First-principles data

4H-SiC in P63mc, P on Si's site next to interstitial C, 4H polytype, charge 0, Cs symmetry
functional: HSE06 at r2SCAN's lattice
d(C–C) at the defect: 1.400 Å
d_min(P–C) at the defect: 1.665 Å